First-principles data

Calculations on trigonal Al2InN6Y3 (P31m) with PBEsol yield an elastic constant C13 of 109.3 GPa, an elastic constant C33 of 166.2 GPa, an elastic constant C44 of 44.28 GPa, a Poisson's ratio (Hill average) of 0.352, a longitudinal speed of sound in a polycrystal of 6.280 km/s and a transverse speed of sound in a polycrystal of 3.003 km/s. Calculations on monoclinic B4C4CuLi3 (P2/m) with PBE yield a volume of 8.1 Å³ per atom. Calculations on hexagonal BN (+1.5% (0001) biaxial strain) with rev-vdW-DF2 yield a strain normal to the (0001) plane of 0.249 %. Calculations on trigonal AuCl6MnRb2 (P-3m1) with PBE yield a volume of 28.4 Å³ per atom. With r2SCAN, we obtain for Rb4NiFe2O6 (C2/m) a net moment of 0.46 μB per atom. Calculations on berlinite (AlO4P) (-0.8% (0001) biaxial strain) with PBEsol yield a strain normal to the (0001) plane of 0.187 %. Calculations on rhombohedral C3Hf2Mo2N (R3m) with PET-MAD-S 1.6 (machine-learned potential) yield an elastic constant C44 of 159.0 GPa. With PBE, we obtain for willemite-II Si3N4 (I-43d) (+3% uniaxial strain along [001]) an energy relative to the unstrained cell of 6.470 meV/atom and a uniaxial stress, positive in tension of 7.268 GPa.